CuMoSe2 [Cm, monoclinic]
functional: r2SCAN
formation energy: -0.36 eV per atom